Calculated properties

r²SCAN run on trigonal NiAgBi₂ in P3̄m1, no. 164 finished: Ni 3d electron count per atom (filled states) = 9.0, Ni 3d-band center vs. E_F (occupied states) = -1.75 eV, Ag 4d electron count per atom (filled states) = 9.8, Ag 4d-band center vs. E_F (occupied states) = -5.03 eV, Bi 6s electron count per atom (filled states) = 1.9, Bi 6s-band center vs. E_F (occupied states) = -11.11 eV
r2SCAN+rVV10 run on monoclinic Ta₂PdSe₂S₄ in C2/m, no. 12 finished: Pd 4d electron count per atom (filled states) = 8.9, Pd 4d-band center vs. E_F (occupied states) = -3.50 eV, Ta 5d electron count per atom (filled states) = 3.7, Se 4p electron count per atom (filled states) = 4.3, Se 4p-band center vs. E_F (occupied states) = -3.38 eV, S 3p electron count per atom (filled states) = 4.4
r²SCAN run on tetragonal LaPtCuSn₂ in I4̄m2, no. 119 finished: Cu 3d electron count per atom (filled states) = 9.7, Cu 3d-band center vs. E_F (occupied states) = -3.09 eV, Sn 5s electron count per atom (filled states) = 1.4, Sn 5s-band center vs. E_F (occupied states) = -7.93 eV, Sn 5p electron count per atom (filled states) = 2.9, Sn 5p-band center vs. E_F (occupied states) = -3.11 eV
r²SCAN run on CaCu5-type GdFe5 in P6/mmm finished: Gd 5d electron count per atom (filled states) = 2.5, Gd 5d-band center vs. E_F (occupied states) = -2.24 eV, Gd 4f electron count per atom (filled states) = 7.0, Gd 4f-band center vs. E_F (occupied states) = -4.73 eV, Fe 3d electron count per atom (filled states) = 6.7, Fe 3d-band center vs. E_F (occupied states) = -2.42 eV
r²SCAN run on Na4Cd3MoO8 in R-3m finished: Cd 4d electron count per atom (filled states) = 9.9, VBM-referenced center of mass of the occupied Cd 4d partial DOS = -6.69 eV, Mo 4d electron count per atom (filled states) = 3.4, VBM-referenced center of mass of the occupied Mo 4d partial DOS = -4.46 eV, O 2p electron count per atom (filled states) = 5.1, VBM-referenced center of mass of the occupied O 2p partial DOS = -2.21 eV
r2SCAN+rVV10 run on C20H16ClNO in P-1 finished: C 2p electron count per atom (filled states) = 2.8, VBM-referenced center of mass of the occupied C 2p partial DOS = -5.45 eV, H 1s electron count per atom (filled states) = 0.7, VBM-referenced center of mass of the occupied H 1s partial DOS = -6.53 eV, O 2p electron count per atom (filled states) = 4.6, VBM-referenced center of mass of the occupied O 2p partial DOS = -4.59 eV
r²SCAN run on tetragonal La₂Pd₅Si₂ in P4/mmm, no. 123 finished: Si 3p electron count per atom (filled states) = 2.9, Si 3p-band center vs. E_F (occupied states) = -3.28 eV
r2SCAN+U run on Li12Mo5O17 in P-1 finished: Mo 4d electron count per atom (filled states) = 3.7, VBM-referenced center of mass of the occupied Mo 4d partial DOS = -4.62 eV, O 2p electron count per atom (filled states) = 5.1, VBM-referenced center of mass of the occupied O 2p partial DOS = -4.01 eV
r2SCAN+rVV10 run on triclinic C₈H₁₄Cl₄CuN₄S₂ in P1̄, no. 2 finished: H 1s electron count per atom (filled states) = 0.6, VBM-referenced center of mass of the occupied H 1s partial DOS = -6.47 eV, S 3p electron count per atom (filled states) = 3.7, VBM-referenced center of mass of the occupied S 3p partial DOS = -3.95 eV, Cl 3p electron count per atom (filled states) = 5.6, VBM-referenced center of mass of the occupied Cl 3p partial DOS = -2.14 eV
r2SCAN+U run on monoclinic CeAc₂NiO₆ in C2/m, no. 12 finished: Ce 5d electron count per atom (filled states) = 1.4, VBM-referenced center of mass of the occupied Ce 5d partial DOS = -3.21 eV, Ce 4f electron count per atom (filled states) = 0.9, VBM-referenced center of mass of the occupied Ce 4f partial DOS = -1.72 eV, Ni 3d electron count per atom (filled states) = 8.2, VBM-referenced center of mass of the occupied Ni 3d partial DOS = -2.73 eV
r²SCAN run on A15 Mo₃Sn finished: Mo 4d electron count per atom (filled states) = 5.3, Mo 4d-band center vs. E_F (occupied states) = -2.81 eV, Sn 5s electron count per atom (filled states) = 1.2, Sn 5s-band center vs. E_F (occupied states) = -9.24 eV, Sn 5p electron count per atom (filled states) = 2.8, Sn 5p-band center vs. E_F (occupied states) = -4.22 eV
r²SCAN run on orthorhombic Au₂GaBi in Pmmn, no. 59 finished: Bi 6s electron count per atom (filled states) = 1.9, Bi 6s-band center vs. E_F (occupied states) = -10.99 eV, Bi 6p electron count per atom (filled states) = 3.2, Bi 6p-band center vs. E_F (occupied states) = -3.15 eV
r²SCAN run on orthorhombic MnRhP in Pnma, no. 62 finished: Mn 3d electron count per atom (filled states) = 5.6, Mn 3d-band center vs. E_F (occupied states) = -3.06 eV, Rh 4d electron count per atom (filled states) = 8.2, Rh 4d-band center vs. E_F (occupied states) = -3.66 eV, P 3p electron count per atom (filled states) = 3.7, P 3p-band center vs. E_F (occupied states) = -5.53 eV
r²SCAN run on Cs2YCd3F12 in R-3m finished: F 2p electron count per atom (filled states) = 5.7, F 2p-band center vs. E_F (occupied states) = -1.75 eV
r²SCAN run on Ca6Cu3N5 in P42mc finished: Cu 3d electron count per atom (filled states) = 9.5, VBM-referenced center of mass of the occupied Cu 3d partial DOS = -2.82 eV, N 2p electron count per atom (filled states) = 4.8, VBM-referenced center of mass of the occupied N 2p partial DOS = -2.10 eV
r²SCAN run on tetragonal BaMgIn₂Ga in I4̄m2, no. 119 finished: Ba 5p electron count per atom (filled states) = 6.0, Ba 5p-band center vs. E_F (occupied states) = -13.87 eV, In 5s electron count per atom (filled states) = 1.3, In 5s-band center vs. E_F (occupied states) = -5.70 eV, In 5p electron count per atom (filled states) = 2.7, In 5p-band center vs. E_F (occupied states) = -2.18 eV